Relaxed structures from a DFT study of an ordered monolayer of the phosphonic acid C10H6F17O3P (R-PO(OH)2 → RPO3H* + H*, R = 1H,1H,2H,2H-perfluorodecyl, H* on a surface anion) on bare wurtzite ZnO(10-10)

They can include metastable forms, forms that only their symmetry keeps from distorting, and reference structures, such as a clean host or a free molecule. Many lattices were held, and may come from another functional. Learned potentials proposed many of the starting structures, and made any amorphous part.

A slab (10 C, 17 F, 6 H, 19 O, 1 P and 16 Zn atoms), relaxed in rev-vdW-DF2 with the first 16 atoms held:
69
Lattice="-3.2257 5.1962 0 -3.2257 -5.1962 0 0 0 42" pbc="T T F"
O -4.84 1.972 1
O -1.615 1.972 1
Zn -4.844 0.163 1.344
Zn -1.618 0.163 1.344
Zn -3.227 -2.618 1.815
Zn -3.227 2.578 1.815
O -3.231 -0.655 1.964
O -3.231 4.541 1.964
O -3.223 -3.255 3.765
O -3.223 1.941 3.765
Zn -3.227 -0.017 3.878
Zn -3.227 5.179 3.878
Zn -4.836 2.556 4.675
Zn -1.61 2.556 4.675
O -4.839 -0.666 4.758
O -1.613 -0.666 4.758
Zn -4.835 -0.032 6.638
Zn -1.608 -0.026 6.648
O -4.844 1.951 6.596
O -1.606 1.957 6.606
Zn -3.22 -2.67 7.617
O -3.222 -0.679 7.579
Zn -3.23 2.573 7.564
O -3.22 4.567 7.621
Zn -3.303 -0.029 9.427
O -3.269 1.947 9.434
O -3.205 -3.241 9.549
Zn -6.355 -0.031 9.513
O -1.619 -0.641 10.368
O -4.81 -0.721 10.474
Zn -4.831 2.546 10.533
Zn -1.658 2.527 10.483
H -1.66 -0.157 11.242
H -4.387 -0.363 11.804
O -1.961 1.39 12.087
O -4.314 2.372 12.404
O -3.916 -0.141 12.74
P -3.308 1.304 12.865
H -4.398 -2.513 14.191
C -2.925 1.417 14.618
H -2.533 0.413 14.851
C -1.89 2.49 15.003
H -3.864 1.531 15.179
H -2.376 3.444 15.261
F -3.592 -4.328 15.837
F -2.425 -1.852 15.859
C -4.336 -3.213 16.202
C -3.347 -2.182 16.829
F -4.058 -1.058 17.143
F -1.983 1.575 17.19
F -5.024 1.453 17.73
F -3.93 3.985 17.866
C -2.569 -2.678 18.103
C -1.636 -1.61 18.784
F -3.48 -3.089 19.031
F -2.397 -0.54 19.145
F -3.358 1.981 19.724
F -5.463 -0.664 19.836
C -4.112 3.063 20.068
C -3.17 4.122 20.748
F -1.823 -2.515 20.986
F -0.697 -0.002 21.127
F -1.609 2.55 21.66
F -3.753 -0.093 21.862
C -2.405 3.599 22.013
C -4.708 -0.538 22.708
F -3.307 3.178 22.948
F -5.423 0.514 23.159
F -4.105 -1.134 23.763

A slab (10 C, 17 F, 6 H, 19 O, 1 P and 16 Zn atoms), relaxed in rev-vdW-DF2 with the first 16 atoms held:
69
Lattice="-3.2257 5.1962 0 -3.2257 -5.1962 0 0 0 42" pbc="T T F"
O -4.84 1.972 1
O -1.615 1.972 1
Zn -4.844 0.163 1.344
Zn -1.618 0.163 1.344
Zn -3.227 -2.618 1.815
Zn -3.227 2.578 1.815
O -3.231 -0.655 1.964
O -3.231 4.541 1.964
O -3.223 -3.255 3.765
O -3.223 1.941 3.765
Zn -3.227 -0.017 3.878
Zn -3.227 5.179 3.878
Zn -4.836 2.556 4.675
Zn -1.61 2.556 4.675
O -4.839 -0.666 4.758
O -1.613 -0.666 4.758
Zn -4.835 -0.031 6.639
O -4.847 1.952 6.596
O -1.608 1.954 6.603
Zn -1.607 -0.029 6.651
Zn -3.225 -2.67 7.614
O -3.222 -0.679 7.583
Zn -3.231 2.574 7.559
O -3.218 4.566 7.625
Zn -3.308 -0.028 9.43
O -3.272 1.948 9.428
O -3.217 -3.249 9.542
Zn -6.351 -0.037 9.52
O -1.622 -0.641 10.365
O -4.806 -0.723 10.492
Zn -4.842 2.546 10.509
Zn -1.662 2.525 10.484
H -1.671 -0.158 11.239
H -4.372 -0.386 11.85
O -1.992 1.384 12.077
O -4.359 2.35 12.38
O -3.916 -0.147 12.784
P -3.336 1.312 12.861
H -1.005 0.624 14.427
C -2.959 1.596 14.593
H -2.614 2.643 14.658
C -1.872 0.637 15.107
H -2.261 -0.391 15.192
H -3.887 1.504 15.179
F -5.771 -0.025 16.244
F -4.036 -2.847 16.371
C -1.399 1.097 16.471
C -0.351 0.152 17.139
F -0.945 -1.064 17.347
F -2.478 1.22 17.319
F -5.338 1.693 18.215
C -2.979 -4.525 18.493
F -4.598 -1.097 18.508
C -5.435 -0.405 19.333
F -0.772 1.147 19.26
F -3.119 3.925 19.87
F -3.422 0.709 19.965
C -4.58 0.224 20.498
F -3.933 -2.003 21.064
F -5.267 1.258 21.062
C -4.225 -0.799 21.632
F -1.859 -0.552 21.784
F -5.313 -0.949 22.444
C -3 -0.361 22.504
F -3.113 0.966 22.815
F -2.896 -2.485 23.617
C -2.845 -1.152 23.843
F -1.644 -0.85 24.388
F -3.813 -0.816 24.721

A slab (10 C, 17 F, 6 H, 19 O, 1 P and 16 Zn atoms), relaxed in rev-vdW-DF2 with the first 16 atoms held:
69
Lattice="6.4513 0 0 0 5.1962 0 0 0 42" pbc="T T F"
O 1.611 1.972 1
O 4.837 1.972 1
Zn 1.607 0.163 1.344
Zn 4.833 0.163 1.344
Zn 3.224 2.578 1.815
Zn 6.45 2.578 1.815
O 3.22 4.541 1.964
O 6.446 4.541 1.964
O 0.003 1.941 3.765
O 3.228 1.941 3.765
Zn 3.225 5.179 3.878
Zn 6.45 5.179 3.878
Zn 1.616 2.556 4.675
Zn 4.841 2.556 4.675
O 1.612 4.53 4.758
O 4.838 4.53 4.758
O 1.633 1.946 6.591
O 4.815 1.944 6.599
Zn 1.642 5.162 6.649
Zn 4.821 5.156 6.65
Zn 0.002 2.536 7.54
Zn 3.219 2.548 7.616
O 0.013 4.525 7.562
O 3.227 4.543 7.661
O 6.448 1.92 9.415
Zn 6.399 5.143 9.421
O 3.193 1.942 9.527
Zn 3.32 5.161 9.559
Zn 4.842 2.557 10.445
O 1.616 4.479 10.447
Zn 1.565 2.454 10.507
O 4.891 4.509 10.462
H 1.514 4.855 11.354
H 5.471 4.731 11.851
O 1.233 1.669 12.256
O 5.111 2.059 12.303
O 6.083 4.935 12.682
P 6.312 1.298 12.866
C 6.385 1.559 14.642
H 0.17 2.624 14.799
H 4.225 1.759 14.864
H 0.768 0.964 15.05
H 4.837 0.109 15.143
C 5.054 1.177 15.3
C 5.091 1.44 16.792
F 2.776 1.926 17.015
F 5.369 2.772 17.033
F 3.416 4.998 17.132
F 6.099 0.704 17.381
C 3.746 1.081 17.502
C 3.752 1.166 19.065
F 1.772 5.029 19.202
F 4.216 2.399 19.423
F 4.607 0.212 19.538
F 1.565 2.029 19.474
C 2.35 0.945 19.741
C 2.436 0.747 21.301
F 0.21 5.1 21.41
F 3.004 4.728 21.552
F 3.232 1.726 21.822
F 0.522 2.049 21.904
C 1.044 0.793 22.025
C 1.092 0.435 23.549
F 1.468 4.328 23.697
F 5.218 5.045 23.737
F 2.007 1.235 24.172
C 6.182 0.607 24.304
F 5.782 1.897 24.31
F 6.355 0.204 25.583

A slab (20 C, 34 F, 12 H, 46 O, 2 P and 40 Zn atoms), relaxed in rev-vdW-DF2 with the first 40 atoms held:
154
Lattice="-12.9026 5.1962 0 -3.2257 -5.1962 0 0 0 42" pbc="T T F"
O -8.066 -3.225 1
O -4.84 -3.225 1
O -14.517 1.971 1
O -11.291 1.972 1
O -8.066 1.972 1
Zn -14.521 0.163 1.344
Zn -11.295 0.163 1.344
Zn -8.07 0.163 1.344
Zn -4.844 0.163 1.344
Zn -1.618 0.163 1.344
Zn -6.453 -2.618 1.815
Zn -3.227 -2.618 1.815
Zn -12.904 2.578 1.815
Zn -9.678 2.578 1.815
Zn -6.453 2.578 1.815
O -12.908 -0.656 1.964
O -9.682 -0.656 1.964
O -6.457 -0.656 1.964
O -3.231 -0.656 1.964
O -12.908 4.541 1.964
O -6.449 -3.256 3.765
O -3.223 -3.256 3.765
O -12.9 1.941 3.765
O -9.674 1.941 3.765
O -6.449 1.941 3.765
Zn -12.903 -0.017 3.878
Zn -9.678 -0.017 3.878
Zn -6.452 -0.017 3.878
Zn -3.227 -0.017 3.878
Zn -12.903 5.179 3.878
Zn -8.061 -2.64 4.675
Zn -4.836 -2.64 4.675
Zn -14.513 2.556 4.675
Zn -11.287 2.556 4.675
Zn -8.061 2.556 4.675
O -11.29 -0.666 4.758
O -8.065 -0.666 4.758
O -4.839 -0.666 4.758
O -1.613 -0.666 4.758
O -11.29 4.53 4.758
O -8.03 -3.249 6.591
O -4.834 -3.243 6.598
Zn -8.038 -0.032 6.65
Zn -4.834 -0.032 6.645
Zn -1.63 -0.024 6.65
O -14.536 1.934 6.585
O -11.282 1.957 6.617
O -8.041 1.951 6.585
Zn -14.517 -0.053 6.65
Zn -11.299 -0.036 6.662
Zn -6.424 2.574 7.547
Zn -6.435 -2.669 7.62
Zn -3.23 -2.61 7.565
O -6.435 -0.679 7.607
O -12.918 -0.644 7.629
O -9.658 -0.638 7.576
Zn -12.934 2.516 7.553
Zn -9.633 2.565 7.561
O -12.921 4.507 7.582
O -3.229 -0.624 7.651
O -3.199 -3.224 9.441
Zn -16.085 0.012 9.411
O -6.38 1.949 9.408
O -6.413 -3.256 9.541
Zn -9.757 -0.056 9.478
Zn -6.337 -0.018 9.465
O -12.952 1.928 9.496
O -9.611 1.926 9.481
Zn -12.891 -0.08 9.596
Zn -3.342 -0.041 9.558
Zn -11.268 2.625 10.104
O -11.288 -0.697 10.4
O -8.034 -0.622 10.366
O -1.604 -0.646 10.395
O -11.344 4.498 10.446
Zn -4.788 -2.657 10.546
Zn -8.036 -2.633 10.45
Zn -14.523 2.539 10.507
Zn -7.978 2.598 10.481
O -4.867 -0.712 10.571
H -8.021 -0.177 11.255
H -1.545 -0.181 11.275
H -11.768 4.725 11.791
H -5.357 -0.35 12.019
O -4.406 -3.79 12.148
O -7.652 1.497 12.09
O -8.413 -2.902 12.315
O -1.975 -2.983 12.381
O -15.46 -0.267 12.737
P -3.041 -3.978 12.869
O -5.834 -0.091 12.912
P -6.314 1.418 12.868
F -10.098 -0.685 12.979
F -10.511 1.605 14.12
F -12.323 0.319 14.199
H -8.51 2.97 14.219
H -4.317 -1.842 14.269
C -10.213 -0.755 14.352
C -3.293 -3.743 14.636
C -6.63 1.906 14.579
C -11.071 0.505 14.724
C -10.796 -2.09 14.775
H -2.641 -1.674 14.844
H -4.15 -4.375 14.924
F -8.938 -0.571 14.861
C -3.564 -2.269 14.952
H -7.079 1.035 15.081
H -5.657 2.097 15.051
H -15.305 1.082 15.166
F -4.568 0.117 15.672
F -12.889 2.471 15.742
H -11.052 -2.029 15.844
C -11.219 0.826 16.248
C -4.097 -2.107 16.358
F -10.88 3.188 16.357
F -5.337 -2.717 16.463
C -11.834 2.234 16.575
C -4.25 -0.61 16.788
F -12.034 -0.13 16.799
F -9.994 0.756 16.848
F -3.276 -2.723 17.28
F -6.571 -0.517 17.298
F -3.043 -0.158 17.25
F -5.048 2.015 17.484
F -13.154 4.534 17.549
C -5.34 -0.336 17.872
C -12.332 2.348 18.064
F -13.51 1.671 18.174
F -7.589 1.754 18.208
C -5.301 1.115 18.482
C -12.552 3.823 18.549
F -11.331 4.373 18.808
F -5.184 -1.235 18.886
F -11.405 1.767 18.882
C -6.648 1.521 19.179
F -11.651 -1.12 19.323
F -9.052 -1.444 19.401
F -4.293 1.184 19.398
F -1.82 -1.566 19.542
F -4.127 -4.1 19.635
C -13.429 3.932 19.844
F -7.061 0.482 19.958
C -9.777 -2.39 20.069
C -11.176 -1.774 20.419
C -0.527 0.147 20.52
F -8.82 2.422 20.746
F -12.964 3.032 20.763
F -15.436 0.457 21.011
F -9.13 -2.704 21.228
F -10.19 0.166 21.42
F -1.412 0.13 21.543
C -11.16 -0.757 21.604
F -12.356 -0.129 21.654
F -10.954 -1.385 22.781

A slab (20 C, 34 F, 12 H, 46 O, 2 P and 40 Zn atoms), relaxed in rev-vdW-DF2 with the first 40 atoms held:
154
Lattice="3.2257 10.3924 0 -6.4513 5.1962 0 0 0 42" pbc="T T F"
O -1.615 1.972 1
O -4.84 7.168 1
O -1.615 7.168 1
O 1.611 7.168 1
O -1.615 12.364 1
Zn -4.844 5.359 1.344
Zn -1.618 5.359 1.344
Zn 1.607 5.359 1.344
Zn -1.618 10.555 1.344
Zn 1.607 10.555 1.344
Zn -0.001 2.578 1.815
Zn -3.227 7.774 1.815
Zn -0.001 7.774 1.815
Zn -3.227 12.97 1.815
Zn -0.001 12.97 1.815
O -3.231 4.541 1.964
O -0.005 4.541 1.964
O -3.231 9.737 1.964
O -0.005 9.737 1.964
O -3.231 14.933 1.964
O 0.003 1.941 3.765
O -3.223 7.137 3.765
O 0.003 7.137 3.765
O -3.223 12.333 3.765
O 0.003 12.333 3.765
Zn -3.227 5.179 3.878
Zn -0.001 5.179 3.878
Zn -3.227 10.376 3.878
Zn -0.001 10.376 3.878
Zn -3.227 15.572 3.878
Zn -1.61 2.556 4.675
Zn -4.836 7.752 4.675
Zn -1.61 7.752 4.675
Zn 1.616 7.752 4.675
Zn -1.61 12.948 4.675
O -4.839 4.53 4.758
O -1.613 4.53 4.758
O -4.839 9.726 4.758
O -1.613 9.726 4.758
O 1.612 9.726 4.758
O -1.601 1.945 6.587
Zn -4.816 5.155 6.649
Zn -1.633 5.179 6.644
O -4.817 7.138 6.595
O 1.601 7.139 6.579
O -1.639 7.157 6.591
Zn 1.615 10.356 6.643
O -1.604 12.345 6.628
Zn -4.835 10.354 6.651
Zn -1.639 10.35 6.664
Zn -0.015 7.768 7.548
Zn 0.015 2.555 7.551
O -3.218 4.533 7.645
O -0.015 4.538 7.578
Zn -3.226 7.765 7.619
O 0.003 9.759 7.593
Zn -3.259 12.915 7.564
Zn 0.041 12.936 7.581
O -3.219 14.905 7.579
O -3.251 9.759 7.661
O 0.019 1.969 9.432
Zn -6.378 5.203 9.42
Zn -0.018 5.186 9.425
O -0.004 7.141 9.398
Zn -3.261 5.187 9.536
O -3.223 7.151 9.512
Zn -0.097 10.315 9.502
O -3.294 12.314 9.508
O 0.08 12.316 9.523
Zn -3.209 10.307 9.614
Zn -1.608 13.002 10.109
O -4.852 4.481 10.426
O 1.645 9.749 10.354
O -1.619 4.454 10.451
Zn -4.826 7.731 10.485
Zn 1.558 7.717 10.496
Zn -1.583 7.803 10.534
O -4.914 9.738 10.493
O -1.617 9.712 10.471
Zn -1.535 2.464 10.589
H -1.546 5.052 11.272
H 1.667 10.132 11.268
H 1.28 4.796 11.494
H -5.348 4.68 11.85
O -1.352 6.53 11.992
O -1.171 1.44 12.22
O -5.119 7.259 12.325
O 0.944 7.645 12.302
O -5.865 4.851 12.737
O 0.613 5.139 12.791
P -0.004 6.53 12.827
P 0.216 1.183 12.89
H -1.893 8.564 13.724
H -0.295 9.198 14.189
H -0.597 3.49 14.362
C -0.506 7.046 14.483
C -1.077 8.474 14.461
C 0.091 1.435 14.665
H -1.265 6.329 14.829
H -1.869 2.345 14.861
C -0.813 2.622 15.008
H -5.328 6.787 15.023
H -0.281 0.504 15.121
F -3.287 10.377 15.07
H 0.36 6.973 15.155
F -1.232 11.169 15.366
C -1.641 8.854 15.816
C -2.189 10.32 15.882
F -2.339 4.646 15.974
F -2.689 8.012 16.147
C -0.606 3.08 16.441
F 0.514 3.89 16.521
F 2.199 7.136 16.488
F -0.679 8.709 16.794
C -1.838 3.864 16.993
F -2.294 13.215 17.038
F -0.384 2.015 17.289
F -2.799 2.952 17.326
C -2.549 10.849 17.316
C -3.22 12.271 17.381
F -0.867 5.882 17.753
F 1.852 9.474 17.832
F -3.403 9.961 17.906
F -3.828 5.542 18.044
F -1.394 10.914 18.04
C -1.553 4.795 18.213
C -3.797 12.622 18.802
C -2.856 5.265 18.965
F 1.501 6.719 18.976
F -2.335 7.578 19.012
C 2.34 8.956 18.998
F -0.765 4.125 19.104
F -2.952 14.8 19.308
F 1.104 11.551 19.574
F -3.271 4.23 19.75
F 0.057 8.883 19.676
C -2.65 6.548 19.842
F -4.865 7.422 19.817
F -2.9 12.249 19.759
C 1.293 9.224 20.132
C 1.218 10.708 20.622
F -1.607 6.317 20.7
C -3.895 6.999 20.682
F -2.719 9.065 21.133
F 1.157 4.567 21.188
F 1.601 8.449 21.217
F 2.313 11.038 21.338
F -4.377 5.947 21.403
F 0.13 10.846 21.414
C -3.576 8.162 21.693
C -4.838 8.956 22.167
F 0.627 2.913 22.539
F -2.98 7.622 22.795
F -4.498 9.721 23.23

A slab (20 C, 34 F, 12 H, 46 O, 2 P and 40 Zn atoms), relaxed in rev-vdW-DF2 with the first 40 atoms held:
154
Lattice="-12.9026 5.1962 0 -3.2257 -5.1962 0 0 0 42" pbc="T T F"
O -8.066 -3.225 1
O -4.84 -3.225 1
O -14.517 1.971 1
O -11.291 1.972 1
O -8.066 1.972 1
Zn -14.521 0.163 1.344
Zn -11.295 0.163 1.344
Zn -8.07 0.163 1.344
Zn -4.844 0.163 1.344
Zn -1.618 0.163 1.344
Zn -6.453 -2.618 1.815
Zn -3.227 -2.618 1.815
Zn -12.904 2.578 1.815
Zn -9.678 2.578 1.815
Zn -6.453 2.578 1.815
O -12.908 -0.656 1.964
O -9.682 -0.656 1.964
O -6.457 -0.656 1.964
O -3.231 -0.656 1.964
O -12.908 4.541 1.964
O -6.449 -3.256 3.765
O -3.223 -3.256 3.765
O -12.9 1.941 3.765
O -9.674 1.941 3.765
O -6.449 1.941 3.765
Zn -12.903 -0.017 3.878
Zn -9.678 -0.017 3.878
Zn -6.452 -0.017 3.878
Zn -3.227 -0.017 3.878
Zn -12.903 5.179 3.878
Zn -8.061 -2.64 4.675
Zn -4.836 -2.64 4.675
Zn -14.513 2.556 4.675
Zn -11.287 2.556 4.675
Zn -8.061 2.556 4.675
O -11.29 -0.666 4.758
O -8.065 -0.666 4.758
O -4.839 -0.666 4.758
O -1.613 -0.666 4.758
O -11.29 4.53 4.758
O -8.03 -3.249 6.59
O -4.834 -3.242 6.601
Zn -8.044 -0.033 6.649
Zn -4.83 -0.031 6.641
Zn -1.625 -0.023 6.649
O -14.536 1.932 6.587
O -8.045 1.95 6.583
O -11.288 1.961 6.619
Zn -14.512 -0.057 6.656
Zn -11.303 -0.032 6.659
Zn -6.426 2.574 7.542
Zn -6.437 -2.671 7.622
Zn -3.228 -2.61 7.569
O -6.434 -0.682 7.591
O -12.91 -0.64 7.644
O -9.667 -0.638 7.576
O -3.226 -0.622 7.647
Zn -12.94 2.515 7.565
Zn -9.636 2.568 7.557
O -12.919 4.506 7.584
O -3.201 -3.216 9.447
Zn -16.081 0.019 9.412
Zn -6.334 -0.018 9.442
O -6.385 1.949 9.401
O -6.424 -3.252 9.548
Zn -9.766 -0.062 9.479
O -12.96 1.926 9.512
O -9.621 1.924 9.474
Zn -12.867 -0.081 9.618
Zn -3.332 -0.039 9.553
Zn -11.274 2.638 10.096
O -8.03 -0.626 10.333
O -1.599 -0.647 10.395
O -11.334 4.508 10.436
Zn -8.046 -2.63 10.458
Zn -4.794 -2.649 10.548
O -11.271 -0.701 10.461
Zn -14.53 2.537 10.536
Zn -7.985 2.586 10.47
O -4.866 -0.701 10.558
H -8.007 -0.151 11.209
H -1.548 -0.173 11.272
H -11.783 4.744 11.796
H -5.326 -0.318 11.973
O -4.446 -3.791 12.144
O -7.699 1.415 12.052
O -8.554 -2.795 12.312
O -2.027 -2.964 12.407
O -12.264 4.937 12.723
P -3.085 -3.975 12.881
O -5.782 -0.053 12.884
P -6.367 1.41 12.853
H -10.199 -1.21 13.878
H -8.512 3.121 14.117
H -4.645 -2.063 14.352
C -10.72 -1.946 14.514
C -6.746 1.905 14.539
C -3.365 -3.816 14.649
H -4.113 -4.587 14.904
C -3.863 -2.421 15.04
H -3.038 -1.691 15.018
H -7.354 1.125 15.023
H -5.794 1.99 15.085
H -15.332 1.121 15.167
F -12.783 -0.177 15.294
F -10.875 0.957 15.377
C -10.808 -1.364 15.908
F -5.486 -0.386 15.907
C -11.611 -0.026 15.993
F -5.603 -3.226 16.445
C -4.46 -2.442 16.433
F -9.538 -1.119 16.395
F -13.315 2.208 16.613
F -8.189 2.937 16.77
C -4.846 -1.024 16.941
F -3.689 -0.344 17.218
F -3.585 -2.998 17.339
C -11.965 0.423 17.451
F -11.324 2.721 17.454
C -12.412 1.915 17.603
F -7.032 -1.35 17.806
F -5.851 1.412 17.821
F -12.994 -0.357 17.895
C -5.78 -0.958 18.19
F -10.875 0.222 18.245
F -0.587 -0.755 18.251
C -5.872 0.484 18.824
F -8.232 0.787 18.81
F -14.355 1.721 18.978
C -13.081 2.207 18.997
F -5.323 -1.82 19.139
C -13.137 3.729 19.364
F -4.789 0.685 19.628
C -7.174 0.696 19.667
F -11.897 4.128 19.768
F -9.799 -2.187 19.872
F -9.204 3.032 19.94
F -2.517 -1.141 19.981
F -12.375 1.56 19.971
F -4.093 -3.989 20.261
C -1.26 -1.142 20.505
F -7.344 -0.392 20.476
C -7.155 1.986 20.564
C -8.589 2.44 21.002
C -1.024 0.242 21.193
F -9.311 1.344 21.381
F -14.088 3.092 21.474
F -6.409 1.734 21.68
F -11.033 -0.694 21.937
F -3.157 -4.986 21.985
F -2.1 0.542 21.956
C -8.627 3.458 22.186
F -9.892 3.92 22.321
F -8.259 2.872 23.346

A slab (10 C, 17 F, 6 H, 27 O, 1 P and 24 Zn atoms), relaxed in rev-vdW-DF2 with the first 24 atoms held:
85
Lattice="-6.4513 5.1962 0 -3.2257 -5.1962 0 0 0 42" pbc="T T F"
O -4.84 -3.225 1
O -8.066 1.972 1
O -4.84 1.972 1
Zn -8.07 0.163 1.344
Zn -4.844 0.163 1.344
Zn -1.618 0.163 1.344
Zn -3.227 -2.618 1.815
Zn -6.453 2.578 1.815
Zn -3.227 2.578 1.815
O -6.457 -0.655 1.964
O -3.231 -0.655 1.964
O -6.457 4.541 1.964
O -3.223 -3.256 3.765
O -6.449 1.941 3.765
O -3.223 1.941 3.765
Zn -6.452 -0.017 3.878
Zn -3.227 -0.017 3.878
Zn -6.452 5.179 3.878
Zn -4.836 -2.64 4.675
Zn -8.061 2.556 4.675
Zn -4.836 2.556 4.675
O -8.065 -0.666 4.758
O -4.839 -0.666 4.758
O -1.613 -0.666 4.758
O -4.829 -3.244 6.611
Zn -8.055 -0.026 6.648
O -4.837 1.92 6.575
O -8.064 1.954 6.585
Zn -4.823 -0.066 6.66
Zn -1.642 -0.038 6.666
Zn -6.441 2.583 7.523
Zn -3.2 -2.631 7.577
O -6.452 -0.697 7.592
Zn -3.247 2.508 7.563
O -6.449 4.564 7.583
O -3.237 -0.644 7.683
Zn -6.361 0.01 9.431
O -6.414 1.964 9.383
O -3.2 -3.276 9.494
Zn -0.124 -0.064 9.488
O -3.247 1.917 9.5
Zn -3.218 -0.084 9.678
Zn -4.828 -2.519 10.16
O -8.05 -0.64 10.329
Zn -4.85 2.554 10.436
O -1.605 -0.71 10.499
Zn -8.011 2.578 10.463
O -4.9 -0.668 10.564
H -8.013 -0.166 11.206
O -7.657 1.402 12.027
H -5.386 -0.401 12.116
O -5.235 2.276 12.302
P -6.347 1.382 12.86
O -5.848 -0.111 12.991
H -1.054 -1.42 13.372
F -1.786 0.857 14.106
C -6.987 3.539 14.316
H -6.015 4.057 14.292
C -6.775 2.019 14.486
H -7.701 1.519 14.812
H -5.984 1.803 15.216
F -2.666 -1.584 15.357
C -1.38 -1.085 15.43
C -1.492 0.469 15.389
F -5.3 -1.922 15.593
F -3.491 -4.212 15.715
F -3.797 0.967 15.724
C -2.581 1.071 16.348
F -7.679 -1.517 16.406
C -5.586 -2.621 16.726
F -7.325 3.753 16.663
C -6.847 -1.959 17.403
F -2.608 0.345 17.501
F -4.53 -2.545 17.59
F -7.984 0.98 17.626
F -5.58 0.026 17.696
F -4.283 2.31 18.147
C -6.506 -0.749 18.331
C -7.742 0.152 18.681
F -8.84 -0.631 18.893
F -5.969 -1.225 19.493
F -6.371 1.701 19.902
F -2.102 -3.239 19.992
C -7.555 1.048 19.951
F -7.602 0.305 21.077

A slab (10 C, 17 F, 6 H, 27 O, 1 P and 24 Zn atoms), relaxed in rev-vdW-DF2 with the first 24 atoms held:
85
Lattice="-6.4513 5.1962 0 -3.2257 -5.1962 0 0 0 42" pbc="T T F"
O -4.84 -3.225 1
O -8.066 1.972 1
O -4.84 1.972 1
Zn -8.07 0.163 1.344
Zn -4.844 0.163 1.344
Zn -1.618 0.163 1.344
Zn -3.227 -2.618 1.815
Zn -6.453 2.578 1.815
Zn -3.227 2.578 1.815
O -6.457 -0.655 1.964
O -3.231 -0.655 1.964
O -6.457 4.541 1.964
O -3.223 -3.256 3.765
O -6.449 1.941 3.765
O -3.223 1.941 3.765
Zn -6.452 -0.017 3.878
Zn -3.227 -0.017 3.878
Zn -6.452 5.179 3.878
Zn -4.836 -2.64 4.675
Zn -8.061 2.556 4.675
Zn -4.836 2.556 4.675
O -8.065 -0.666 4.758
O -4.839 -0.666 4.758
O -1.613 -0.666 4.758
O -4.83 -3.244 6.613
Zn -8.056 -0.025 6.647
O -4.84 1.919 6.575
O -8.06 1.954 6.586
Zn -4.823 -0.066 6.66
Zn -1.638 -0.037 6.665
Zn -6.441 2.582 7.533
Zn -3.197 -2.633 7.575
O -6.453 -0.699 7.588
Zn -3.251 2.507 7.563
O -6.447 4.563 7.585
O -3.234 -0.646 7.676
Zn -6.371 0.009 9.424
O -6.417 1.964 9.394
O -3.192 -3.278 9.493
Zn -0.116 -0.067 9.491
O -3.257 1.916 9.502
Zn -3.212 -0.086 9.667
Zn -4.829 -2.531 10.142
O -8.047 -0.647 10.337
O -4.897 -0.676 10.536
O -1.604 -0.708 10.496
Zn -4.853 2.549 10.458
Zn -8.01 2.581 10.48
H -8.015 -0.167 11.21
H -5.377 -0.42 12.028
O -7.673 1.393 12.038
O -5.258 2.267 12.321
O -5.844 -0.155 12.918
P -6.353 1.336 12.855
H -1.078 -1.51 13.539
F -1.863 0.696 14.495
C -6.762 1.867 14.521
C -7.021 3.387 14.471
H -6.067 3.935 14.514
H -7.663 1.316 14.836
H -5.946 1.619 15.213
F -2.728 -1.879 15.461
C -1.452 -1.365 15.615
C -1.571 0.184 15.734
F -5.727 -2.24 16.005
F -3.567 -4.538 16.111
F -3.885 0.481 16.147
C -2.668 0.686 16.738
F -7.417 3.359 16.814
C -5.766 -2.997 17.143
F -7.211 -0.246 17.235
F -4.9 2.493 17.426
F -4.6 -2.843 17.831
F -2.606 -0.059 17.879
C -3.708 2.725 18.051
C -6.864 -0.931 18.37
F -5.59 -0.585 18.711
F -8.494 1.651 18.678
F -3.683 2.029 19.224
F -5.848 4.235 19.284
C -7.817 -0.49 19.533
C -7.934 1.053 19.746
F -6.716 1.594 19.973
F -7.362 -1.021 20.705
F -8.717 1.277 20.826

A slab (10 C, 17 F, 6 H, 27 O, 1 P and 24 Zn atoms), relaxed in rev-vdW-DF2 with the first 24 atoms held:
85
Lattice="-6.4513 5.1962 0 -3.2257 -5.1962 0 0 0 42" pbc="T T F"
O -4.84 -3.225 1
O -8.066 1.972 1
O -4.84 1.972 1
Zn -8.07 0.163 1.344
Zn -4.844 0.163 1.344
Zn -1.618 0.163 1.344
Zn -3.227 -2.618 1.815
Zn -6.453 2.578 1.815
Zn -3.227 2.578 1.815
O -6.457 -0.655 1.964
O -3.231 -0.655 1.964
O -6.457 4.541 1.964
O -3.223 -3.256 3.765
O -6.449 1.941 3.765
O -3.223 1.941 3.765
Zn -6.452 -0.017 3.878
Zn -3.227 -0.017 3.878
Zn -6.452 5.179 3.878
Zn -4.836 -2.64 4.675
Zn -8.061 2.556 4.675
Zn -4.836 2.556 4.675
O -8.065 -0.666 4.758
O -4.839 -0.666 4.758
O -1.613 -0.666 4.758
O -4.829 -3.239 6.588
Zn -1.608 -0.022 6.642
O -8.07 1.923 6.58
O -4.832 1.957 6.619
Zn -8.051 -0.063 6.657
Zn -4.857 -0.033 6.662
Zn -3.215 -2.613 7.552
O -3.219 -0.632 7.586
Zn -6.482 2.512 7.569
Zn -3.192 2.565 7.577
O -6.457 4.501 7.58
O -6.456 -0.643 7.66
O -3.19 -3.224 9.42
Zn -9.611 0.019 9.41
Zn -3.33 -0.067 9.494
O -6.5 1.928 9.516
O -3.179 1.919 9.494
Zn -6.423 -0.077 9.636
Zn -4.825 2.65 10.125
O -1.59 -0.64 10.352
Zn -4.786 -2.607 10.515
O -8.109 -0.68 10.473
O -4.83 -0.7 10.483
Zn -8.085 2.557 10.508
H -1.57 -0.156 11.225
H -8.563 -0.399 11.852
O -4.486 -3.793 12.082
O -2.101 -2.878 12.371
O -9.037 -0.174 12.769
P -3.141 -3.902 12.853
H -4.751 -1.959 14.034
C -3.459 -3.664 14.608
F -3.167 1.245 14.565
C -4.482 -2.55 14.923
H -3.797 -4.637 14.994
F -6.98 -1.164 15.004
H -2.489 -3.46 15.084
F -5.734 2.406 15.256
C -5.752 -3.147 15.494
H -4.08 -1.849 15.67
C -6.787 -2.095 15.987
C -4.965 2.504 16.383
F -1.512 -1.667 16.569
F -2.221 1.241 16.575
F -4.798 1.256 16.908
F -8.922 -0.522 17.043
F -6.246 -1.457 17.076
C -5.742 3.367 17.433
F -7.351 1.599 17.482
C -7.248 2.954 17.588
F -3.408 -2.986 18.263
F -3.485 -0.769 18.314
F -5.13 3.24 18.647
C -3.003 -1.873 18.947
C -1.436 -1.809 18.951
F -1.055 -0.529 19.233
F -7.421 2.558 19.932
F -4.985 -1.74 20.244
C -3.653 -1.934 20.366
F -3.445 -3.136 20.943
F -3.139 -0.966 21.16
